1. β-Si3N4, point defect B_N, N 2c site on the threefold axis, neutral charge state, B relaxed off-site: DFT (r2SCAN) minimum boron–nitrogen separation within the combined coordination environment of B and its starting site 1.83 Å, B–N bond-stretching force constant (closest N atom among the neighbours of B and of its original site) -0.4 eV/Å², boron–silicon separation (3 closest Si atoms neighbouring B or its initial position) 1.93 Å, B–Si bond-stretching force constant k (3 closest Si among the neighbours of B and of its original site) 14.1 eV/Å²